DFT results

formula  system  theory  remark  isotropic C-13 hyperfine coupling of the atom with the most spin (charge state 0) [MHz]
interstitially incorporated H close to where the SiO₂ film meets the 4H-SiC(11̄00) substrate  1.8 Å into the amorphous SiO2 from interface 2, bonded to 1 O at charge +1, bonded to 1 C at charge -1  HSE  one site in one model; the H stays a proton, with its electrons on the stack's own atoms; this method missed its lab check  102.9